DFT results

In3AlPSb3 (R3m), on the lattice of Ga3AlPSb3
functional: DFT (r2SCAN)
nearest-neighbor distance averaged over all atoms: 2.534 Å
average of the 4 shortest interatomic distances from the In site: 2.629 Å

Hg6S5Se (P31m)
functional: DFT (PBEsol)
C44: 12.90 GPa
νH: 0.380
longitudinal wave velocity of the polycrystalline aggregate: 3.193 km s⁻¹
polycrystalline transverse sound velocity: 1.407 km s⁻¹
Debye temperature from elastic constants: 159.8 K